| Formula | Symmetry | System | Functional | Total magnetic moment per atom [μB per atom] |
|---|---|---|---|---|
| thortveitite-type manganese pyrovanadate | - | (110) facet, 15.3 Å thick film | r2SCAN | 0.9 |
| TiCo2Mn | Fm-3m, cubic | - | RPBE | 1.2 |
| hcp Co | P63/mmc | (0001) surface, 10.1 Å film | LDA | 1.6 |
| B2 CoTi | Pm-3m | (110) surface, 10.5 Å film | PBE | 0.2 |
| Fe3Co2Al | P4/mmm, tetragonal | (110) facet, 3.9 Å thick film | PBE | 1.9 |
| NiAs-type chromium monotelluride | - | (10-10) facet, 10.5 Å thick film | PBE | 1.9 |
| RhCo2Ni2 | Immm, orthorhombic | - | r2SCAN+rVV10 | 1.2 |
| Cu2Sb-type manganese aluminum germanide | - | (100) facet, 7.7 Å thick film | LDA | 0.8 |
| CoNiAl2 | P4/mmm | (110) surface, 8.2 Å film | WC | 0.0 |
| BaMnAu2 | P4/mmm, tetragonal | (110) facet, 9.7 Å thick film | PBE | 1.1 |
| Fe4Ni | I4/m, tetragonal | (110) facet, 9.0 Å thick film | PBE | 2.3 |
| cobalt(II) fluoride | P42/mnm, tetragonal | (001) facet, 4.8 Å thick film | PBEsol | 1.0 |
| Li2CuMo2O8 | P-1, triclinic | - | PBE0 | 0.1 |
| CoAl3 | R-3m, rhombohedral | - | r2SCAN | 0.2 |
| GdTl3 | Pm-3m, cubic | (111) facet, 5.5 Å thick film | WC | 1.8 |
| ZrVS2Se2 | Pm | sheet, 2 layers | vdW-DF2 | 0.2 |